compound & symmetry & method & computed direct band gap [eV] \\
\hline
trigonal Bi₂ScLuO₆ & P3m1 & r2SCAN & 2.081 \\
trigonal Al₂NP & P3m1 & B3LYP & 0.939 \\